Simulation summary

[PET-OMat-S (machine-learned potential)] PtTi₃Zn₂ (space group No. 164): lowest zone-centre optic mode frequency (negative when imaginary) = 56.55 cm^-1
[DFT-HSE06] Cu₂PdSr (space group No. 166), lattice fixed to that of SrAgCu₂ (remark: doubtful): average DOS within approximately ±0.2 eV of the Fermi level = 0.303 states/eV per atom
[PBEsol+SOC] CuIrSrZn (space group No. 160), -1% [11̄00] uniaxial strain: average DOS within approximately ±0.2 eV of the Fermi level = 0.445 states/eV per atom, ⟨v_F⟩ = 4.456 10⁵ m/s
[DFT-HSE06] KNa₂P (space group No. 59), -0.75% (001) biaxial strain: longest P–X distance (X = first-shell neighbor) = 2.934 Å, (001) out-of-plane strain = 0.932 %